{"formula": "Ba in GaN", "xc": "VASP (HSE06 on PBE+U geometries)", "level position in the gap, Et − E_VBM [eV]": 1.312, "peak temperature in the DLTS spectrum [K]": 642, "PL emission energy [eV]": 1.50, "radiative electron capture coefficient [10⁻¹³ cm³/s]": 0.0751}